Calculated properties

Within HSE06+D3, monoclinic SiH4 (space group No. 15) (remark: doubtful: two programs disagree under rev-vdW-DF2) is found to have a V/N of 13.5 Å³/atom.
PdSnBi (space group R-3m) was studied in rVV10 (remark: without LO-TO splitting), where its highest-frequency Γ mode without LO–TO splitting equals 134 cm⁻¹.
Within PBEsol+D3(BJ), orthorhombic Li12As2BiP (space group No. 44) (-2.4% uniaxial strain along [010]) is found to have a conduction-band effective mass of 0.27 m0.
rhombohedral Pt3Mn4 (space group No. 146) (at 10 GPa) was studied in HSE12s (remark: not the ground state; doubtful), where its V/N equals 15.3 Å³/atom.